First-principles data

Q: What does r2SCAN+rVV10 with HSE06 band edges give for a film of orthorhombic CoAsS(010) on cubic AlP(110), coincidence cell 2?
A: The valence band lineup (CoAsS measured from AlP) is 0.283 eV and the conduction band lineup (CoAsS measured from AlP) is -0.197 eV.

Task: estimate the r2SCAN+rVV10 with HSE06 band edges result for a film of trigonal ZrS2(0001) on hexagonal WSe2(0001).
Answer: valence band lineup (ZrS2 measured from WSe2) -1.60 eV and conduction band lineup (ZrS2 measured from WSe2) -1.35 eV